Computed values

[rev-vdW-DF2//r2SCAN+rVV10] W(110) surface, no adsorbates or surface termination groups, reaction TiCl4 → TiCl3* + Cl* (dissociative adsorption), 1.13 nm² surface cell (remark: not checked against measurements; other bonds change too): reaction energy (from the separated reactants to the product) = -3.55 eV